DFT results

1. PtPdGeSi (Pmc21), (010) surface, 18.5 Å film: DFT-LDA (remark: doubtful: it includes the strain energy of another functional's geometry) surface energy 2.1 J/m²
2. Ti₂CSi (Pmc2₁), (010) surface plane, film thickness 4.7 Å: DFT (r2SCAN) surface energy 2.2 J/m²
3. Cd₂HgSeTe₂ (P3m1), (11-20) surface plane, film thickness 9.0 Å: optB88-vdW (remark: doubtful: it includes the strain energy of another functional's geometry) surface energy 0.3 J/m²
4. TaMoC₂ (P-6m2), (11-20) surface plane, film thickness 4.4 Å: DFT (PBEsol) surface energy 3.4 J/m²
5. InGaNAs (P3m1), (11-20) surface plane, film thickness 7.5 Å: PET-MAD-S 1.6 (machine-learned potential) surface energy 0.6 J/m²
6. RhPb2 (I4/mcm), (101) surface, 4.4 Å film: PET-OMAD-S (machine-learned potential) surface energy 0.7 J/m²
7. InGaAlAs₃ (P3m1), (11-20) surface plane, film thickness 6.2 Å: DFT (r2SCAN) surface energy 0.7 J/m²
8. ordered Mg₀.₄Zn₀.₆Te (R3m), (010) surface plane, film thickness 4.4 Å: PBE+U (remark: doubtful: it includes the strain energy of another functional's geometry) surface energy 0.2 J/m²
9. Hf3AlN (Cmcm), (110) surface, 6.3 Å film: DFT (PBEsol) surface energy 2.4 J/m²
10. zinc-blende AlSb, (110) surface plane, film thickness 6.5 Å: PET-OMAD-S+D3(BJ) (machine-learned potential) surface energy 0.9 J/m²
11. PtNiSi₂ (Pmn2₁), (100) surface plane, film thickness 3.5 Å: DFT (PBEsol) (remark: doubtful: it includes the strain energy of another functional's geometry) surface energy 1.9 J/m²
12. SrCu₂Sb₂ (P4/nmm), (100) surface plane, film thickness 9.0 Å: DFT (r2SCAN) surface energy 0.7 J/m²
13. In3Ga2As4Sb (Imm2), (100) surface, 6.4 Å film: DFT (PBEsol) surface energy 0.6 J/m²
14. Cs2O (R-3m), (11-20) surface, 8.5 Å film: SevenNet-l3i5 (machine-learned potential) surface energy 0.2 J/m²
15. TaN (P-62m), (10-10) surface, 15.1 Å film: DFT (r2SCAN) (remark: doubtful: it includes the strain energy of another functional's geometry) surface energy 3.5 J/m²
16. SrZrAg2Ga2 (Imm2), (100) surface, 4.3 Å film: DFT (r2SCAN) (remark: doubtful: it includes the strain energy of another functional's geometry) surface energy 1.0 J/m²
17. HfVN₂ (P-6m2), (11-20) surface plane, film thickness 5.3 Å: PET-OMat-S (machine-learned potential) surface energy 1.3 J/m²
18. rock-salt RbCl (Fm-3m), (001) surface plane, film thickness 9.8 Å: vdW-DF-cx (remark: doubtful: it includes the strain energy of another functional's geometry) surface energy 0.2 J/m²
19. TiNiGe (Pnma), (010) surface plane, film thickness 3.8 Å: SevenNet-l3i5 (machine-learned potential) surface energy 1.5 J/m²
20. ordered AlP₀.₅As₀.₅ (R3m), (11-20) surface plane, film thickness 3.9 Å: PET-OMat-S (machine-learned potential) surface energy 0.6 J/m²
21. rhombohedral GeSe, (11-20) surface plane, film thickness 9.8 Å: DFT (PBEsol) surface energy 0.4 J/m²
22. Pt₃Se₄Te₂ (C2/m), (010) surface plane, film thickness 7.7 Å: PET-OMAD-S (machine-learned potential) surface energy 1.0 J/m²
23. cuprostibite (Cu₂Sb), (100) surface plane, film thickness 10.1 Å: WC (remark: doubtful: it includes the strain energy of another functional's geometry) surface energy 1.0 J/m²
24. α-PbO2-type SnO2 (Pbcn), (001) surface, 7.9 Å film: DFT (r2SCAN) surface energy 1.7 J/m²
25. TiO₂ (Pnma), (001) surface plane, film thickness 4.5 Å: DFT (PBEsol) surface energy 0.8 J/m²; vs lab value: TiO2 (rutile, P42/mnm): mean surface energy 2.2 J/m² (anhydrous surface)
26. TaAg (P4/nmm), (001) surface plane, film thickness 18.1 Å: DFT (r2SCAN) surface energy 4.1 J/m²
27. ordered Hf₀.₅Zr₀.₅O₂ (P2₁), (100) surface plane, film thickness 10.1 Å: MACE-MPA-0 (machine-learned potential) surface energy 1.5 J/m²
28. Pb6S5Se (C2/m), (100) surface, 19.2 Å film: LAK (remark: doubtful: it includes the strain energy of another functional's geometry) surface energy 0.4 J/m²
29. IrWO₅ (Amm2), (110) surface plane, film thickness 4.1 Å: SevenNet-l3i5 (machine-learned potential) surface energy 0.9 J/m²
30. NbVC (P3m1), (11-20) surface plane, film thickness 6.0 Å: DFT (PBEsol) surface energy 3.4 J/m²
31. TiMoCo (Ima2), (010) surface, 5.8 Å film: DFT-LDA (remark: doubtful: it includes the strain energy of another functional's geometry) surface energy 3.3 J/m²
32. CuSn₄ (Ccce), (110) surface plane, film thickness 11.3 Å: DFT (PBE) surface energy 0.4 J/m²